According to DFT-r2SCAN, V2CrNiIr2Al2 (P-4m2) has a D(E_F) of 0.51 per eV per atom. According to r²SCAN+U, Zn2MnPuO6 (C2/c) has an energy above the ground-state hull of 176 meV per atom and a density of 7.03 g/cm3. At the DFT-r2SCAN level, LaTiTeO6 (P312) shows a net spin moment of 0.00 μB/atom. According to DFT-r2SCAN, CaLaMg2Au4 (R-3m) has a Drude plasma frequency of 4.65 eV, a v_F,rms of 6.09 ×10⁵ m/s, a resistivity–mean free path product (ρλ) of 15.1 ×10⁻¹⁶ Ω m², a smallest intraband plasma frequency of 3.54 eV, a largest intraband plasma frequency of 5.11 eV and a resistivity–mean free path product along the best axis of 12.9 ×10⁻¹⁶ Ω m². According to DFT-r2SCAN, CaAl2Si3O10·2H2O (Cc) has an effective hole mass parallel to a of 1.9 m_0. At the DFT-r2SCAN level, monoclinic InPO4·2H2O shows a K of 54.5 GPa. According to DFT-r2SCAN, HoN (Fm-3m) has an average Bader volume of Ho of 13.5 Å^3 and an average Bader volume of N of 15.1 Å^3. According to DFT-r2SCAN, AgBi2NbO6 (P21/c) has a 4d orbital population per Ag atom (occupied states) of 9.8, an occupied Ag 4d band centre relative to the VBM of -2.33 eV, a 6s orbital population per Bi atom (occupied states) of 1.7, an occupied Bi 6s band centre relative to the VBM of -8.43 eV, a 6p orbital population per Bi atom (occupied states) of 1.3 and an occupied Bi 6p band centre relative to the VBM of -4.15 eV. At the DFT-r2SCAN level, Hg2SnF8 (C2/m) shows a m_h* along c of 1.1 m_0. According to r²SCAN+rVV10, TaTeS (P21/m) has a stiffness matrix element C44 of 18.1 GPa, a stiffness matrix element C55 of 7.3 GPa, a stiffness matrix element C66 of 50.2 GPa, a stiffness matrix element C15 of -1.3 GPa, a stiffness matrix element C25 of -4.3 GPa and a stiffness matrix element C35 of 4.0 GPa. According to r²SCAN+U, UPuCl6 (R-3) has a m*_DOS (electrons) of 4.5 m_0, an effective conduction band density of states (300 K) of 2.4e+20 per cm³, a splitting between the lowest CB and the next like-spin CB of 0.00 eV, a spin splitting between the conduction band edges of 1.69 eV, a hole effective mass m_h* of 39 m_0 and a hole DOS mass m_dh of 15 m_0. At the r²SCAN+rVV10 level, ordered YSb0.5As0.5 (R-3m) shows a D(E_F) with spin-orbit interaction of 0.11 per eV per atom. At the DFT-r2SCAN level, InSbO4 (I41md) shows a computed band gap E_g of 1.15 eV. At the DFT-r2SCAN level, BaAuZn (Immm) shows an imaginary part of the dielectric constant due to interband transitions at 0.5 eV of 50, an imaginary part of the dielectric constant due to interband transitions at 0.75 eV of 32, an imaginary part of the dielectric constant due to interband transitions at 1 eV of 29, an imaginary part of the dielectric constant due to interband transitions at 1.25 eV of 21, an imaginary part of the dielectric constant due to interband transitions at 1.5 eV of 18 and an imaginary part of the dielectric constant due to interband transitions at 2 eV of 10. At the DFT-r2SCAN level, La2RhSn2 (C2/m) shows a Drude plasma frequency of 2.32 eV, a v_F,rms of 3.65 ×10⁵ m/s, a resistivity–mean free path product (ρλ) of 35.9 ×10⁻¹⁶ Ω m², a smallest intraband plasma frequency of 1.46 eV, a largest intraband plasma frequency of 3.26 eV and a resistivity–mean free path product along the best axis of 19.6 ×10⁻¹⁶ Ω m². According to r²SCAN+rVV10, K2Cu2PdCl6 (C2/m) has a ΔE_f of -1.26 eV per atom. According to r²SCAN+rVV10, CdCN3H6I3 (Cc) has an electron effective mass along b of 0.32 m_0, a m_n* at 4° to the bc-plane normal of 0.36 m_0 and an electron mass 4° off the c-axis of 0.76 m_0. At the DFT-r2SCAN level, Y2Ni17 (R-3m) shows a Drude plasma frequency of 3.22 eV, a v_F,rms of 2.17 ×10⁵ m/s, a resistivity–mean free path product (ρλ) of 14.4 ×10⁻¹⁶ Ω m², a smallest intraband plasma frequency of 3.19 eV, a largest intraband plasma frequency of 3.29 eV and a resistivity–mean free path product along the best axis of 13.3 ×10⁻¹⁶ Ω m². At the DFT-r2SCAN level, ScIn2Al (P4/mmm) shows a bare Drude plasma energy of 5.89 eV, a smallest principal Drude plasma energy ħω_p of 5.70 eV, a position of the lowest plasmon resonance of 13.01 eV, a localized surface plasmon resonance quality factor −ε_1/ε_2 at 633 nm of 0.24, a solar absorptance α_s (opaque) of 35 % and a T_vis of a 10 nm film of 13 %. At the r²SCAN+rVV10 level, C12H12CdI2N6 (P-1) shows a shear modulus μ of 6.2 GPa, an E-modulus of 16.5 GPa, a lateral contraction ratio ν of 0.33, a density of 2.58 g/cm3, a K of 13.5 GPa and a universal elastic anisotropy (A_U) of 7.7. At the DFT-r2SCAN level, Ni12CuGe3 (P4/mmm) shows an average Bader charge of Ni of -0.06 e, an average Bader charge of Cu of 0.04 e and an average Bader charge of Ge of 0.22 e. At the DFT-r2SCAN level, YPd4Au3O12 (Im-3) shows a 2p orbital population per O atom (occupied states) of 4.9 and a normalized first moment of the occupied O 2p projected density of states about E_F of -4.71 eV. At the DFT-r2SCAN level, Fe9Rh7 (Pm-3m) shows a μ_0M_s of 1.98 T and a spin polarization at the Fermi level of -73 %. At the r²SCAN+rVV10 level, B2 PbSe shows a 6s orbital population per Pb atom (occupied states) of 1.9, a normalized first moment of the occupied Pb 6s projected density of states about E_F of -7.60 eV, a 6p orbital population per Pb atom (occupied states) of 1.6, a 4p orbital population per Se atom (occupied states) of 4.6 and a normalized first moment of the occupied Se 4p projected density of states about E_F of -1.93 eV.